{"formula": "SiH2I2* → SiHI2* + H* step on Si-terminated t-MoSi2(112) at a N(CH3)2 precoverage of 4.0 nm⁻²", "case": "cell cross-section 1.24 nm^2", "xc": "RPBE//rev-vdW-DF2", "remark": "the reactant is unbound in this method, so this means little", "activation barrier from the adsorbed reactant [eV]": 2.03}
{"formula": "the reaction N(CH3)3* → CH3N(CH2)CH3* + H* on Al-terminated NiAl(100)", "xc": "optB88-vdW//rev-vdW-DF2", "remark": "the same calculation in rev-vdW-DF2 missed its lab check", "activation barrier from the adsorbed reactant [eV]": 1.17, "energy of the transition state relative to the gas-phase reactant [eV]": -0.08}
{"formula": "MoF5* → MoF4* + F* on Mo(110) precovered with 10.7 CO/nm²", "case": "cell cross-section 1.12 nm^2", "xc": "rev-vdW-DF2", "remark": "this method missed its lab check on clean surfaces' barriers", "activation barrier from the adsorbed reactant [eV]": 0.28}
{"formula": "reaction Al(acac)I* → AlI* + acac* on Al-terminated Ni2Al3(10-11)", "case": "acac: acetylacetonate", "xc": "r²SCAN+rVV10//rev-vdW-DF2", "remark": "the same calculation in rev-vdW-DF2 missed its lab check", "activation barrier from the adsorbed reactant [eV]": 1.21}
{"formula": "the reaction cyclo[C(CH2CH3)CH2CH2CH2CH]* → cyclo[C(CH2CH3)CH2CH2CHCH]* + H* on Co/Si-terminated CoSi2(110)", "xc": "RPBE//rev-vdW-DF2", "remark": "the reactant is unbound in this method, so this means little", "activation barrier from the adsorbed reactant [eV]": 0.83}
{"formula": "CH3CHCHC* → CH2CHCHC* + H* on Ir(100)", "xc": "optB88-vdW//rev-vdW-DF2", "remark": "the same calculation in rev-vdW-DF2 missed its lab check", "activation barrier from the adsorbed reactant [eV]": 0.66}
{"formula": "reaction Ru(PhEt)(chd)* → Ru(chd)* + PhEt* on Ru(10-11)", "case": "PhEt: ethylbenzene, chd: 1,3-cyclohexadiene", "xc": "rev-vdW-DF2", "remark": "this method missed its lab check; an adsorbed state has a lower form, perhaps behind a barrier; the path may rise further; only an estimate, as no saddle converged", "activation barrier from the adsorbed reactant [eV]": 0.84}
{"formula": "reaction Al(CH3CH(CH2)CH3)* → Al* + CH3CH(CH2)CH3* on Al/Ru-terminated RuAl(110)", "xc": "rev-vdW-DF2", "remark": "this method missed its lab check", "activation barrier from the adsorbed reactant [eV]": 0.85}
{"formula": "RhCl(PF3)* → Rh(PF3)* + Cl* on Rh(100)", "xc": "optB88-vdW//rev-vdW-DF2", "remark": "the same calculation in rev-vdW-DF2 missed its lab check", "activation barrier from the adsorbed reactant [eV]": 0.09}
{"formula": "reaction Al(C2H5)(acac)* → Al(acac)* + C2H5* on Al/Cu-terminated η2-CuAl(001) (axes b < c < a)", "case": "acac: acetylacetonate", "xc": "rev-vdW-DF2", "remark": "this method missed its lab check; the barrier may be too low, as DFT didn't follow the whole path; a much lower path may exist", "activation barrier from the adsorbed reactant [eV]": 1.69}
{"formula": "surface reaction SiCl3CH2CHCH2_ads → SiCl2CH2CHCH2_ads + Cl_ads on NiSi(010) terminated by both Ni and Si atoms (axis convention b < a < c)", "xc": "optB88-vdW//rev-vdW-DF2", "remark": "the same calculation in rev-vdW-DF2 missed its lab check; the saddle is mainly another motion than the bond's breaking", "activation barrier from the adsorbed reactant [eV]": 0.52, "energy of the transition state relative to the gas-phase reactant [eV]": -1.59}
{"formula": "elementary step CCHCHC(O)CCHCHC* + * → CCHCHCCO* + CHCHC* on Pt(111)", "xc": "RPBE//rev-vdW-DF2", "activation barrier from the adsorbed reactant [eV]": 0.99}